Simulation summary

DFT (r2SCAN) run on silver zinc indium sulfide (AgZnInS₃) (Cm, No. 8) finished: atomic volume = 23 Å³/atom
vdW-DF2 run on SrCaOTe (P6₃mc, No. 186) finished: C13 = 29.10 GPa, C33 = 66.79 GPa, C44 = 22.17 GPa, νH = 0.304, longitudinal sound speed in the polycrystalline material = 4.049 km/s, transverse elastic wave velocity in the polycrystal = 2.150 km/s
PET-OMat-S (machine-learned potential) run on In3GaNAs3 (P3m1) (remark: without LO-TO splitting) finished: highest phonon wavenumber at q = 0 (without LO–TO splitting) = 468 cm⁻¹
DFT (r2SCAN) run on Hg₂SiSe₃S (P1, No. 1) finished: mass per unit volume = 6.419 g/cm3, average nearest-neighbor distance = 2.343 Å, cell parameter a = 5.650 Å, unit-cell parameter b = 5.666 Å, unit cell dimension c = 6.884 Å, average distance between each S atom and its closest neighbour = 2.128 Å
PBEsol+DMFT run on intermetallic W₂NiAl₃ (R3̄m, No. 166), uniaxial [0001] strain of -4.5% finished: theoretical electronic band gap = 0.0 eV
hybrid DFT (HSE06) run on cubic cesium lead chloride finished: theoretical electronic band gap = 2.8 eV
DFT (PBEsol) run on francium osmium fluoride (FrOsF₆) (R3̄, No. 148) finished: lowest zone-center optical phonon frequency (negative if imaginary) = 37.33 cm⁻¹
rVV10 run on BaGe2P2 (C2/m) (remark: doubtful: differences from other cells or methods may come from unequal k-meshes, smearings or other settings) finished: max. Γ phonon freq. (computed cell) = 286.4 cm⁻¹
DFT (r2SCAN) run on In₄SSe₃Te₂ (R3m, No. 160) (remark: doubtful: it includes the strain energy of another functional's geometry) finished: ΔEf = -0.5 eV/atom
WC run on ScW2Al4 (I4/mmm) finished: N(E) within ~0.2 eV of EF = 0.480 states/eV per atom
SCAN+rVV10 run on double perovskite Ba₂ScNbO₆ finished: ΔEf = -3.6 eV/atom
OFR2 run on magnesium platinum phosphide (MgPt₅P) (P4/mmm, No. 123) finished: atomic volume = 15 Å³/atom